DFT results

[r2SCAN] C4 Re2 Sc1 W2 [P3m1], (10-10) face: surface formation energy = 3.1 J/m²
[r²SCAN+D4] As2Se3 (diarsenic triselenide) [Pnma], (301) face: surface formation energy = 0.2 J/m²
[r2SCAN] Mn1 Mo3 [P4/mmm], (104) face: surface formation energy = 2.6 J/m²
[PBEsol] Ca9Nb7O24 [R-3], (11-20) surface: surface formation energy = 1.3 J/m²
[r²SCAN+U] SrLaMnSbO6 [Pc], (11-3) surface: surface formation energy = 1.2 J/m²
[r2SCAN] C7 Re10 W2 [R-3m], (0001) face: surface formation energy = 3.7 J/m²
[r2SCAN] N1 Sc3 [P-3m1], (10-10) face: surface formation energy = 1.5 J/m²
[r2SCAN] Ti2O3 (dititanium trioxide) [Immm], (130) face: surface formation energy = 0.9 J/m²
[r2SCAN] Al2 Cu1 N4 P1 [I-42m], (102) face: surface formation energy = 2.4 J/m²
[r2SCAN] SnGe [C2/m], (111) surface: surface formation energy = 0.8 J/m²
[r2SCAN] Mg1 Te2 Zn1 [I-42d], (103) face: surface formation energy = 0.5 J/m²
[r2SCAN] Ti5Si [R32], (11-26) surface: surface formation energy = 2.2 J/m²